Formula  Space group  Case  Functional  Relaxed d_1,2 (top layer = 1) [Å]  Relaxed d_2,3 (top layer = 1) [Å]  Relaxed d_3,4 (top layer = 1) [Å]
intermetallic RuAl  Pm-3m, #221  unsupported 1.12-nm-thick nanosheet with (111) faces, made, 13 atomic layers, Al-terminated on both sides, ordered F adlayer of 6.5 atoms/nm² on the top surface  DFT-r2SCAN  0.747  0.928  0.804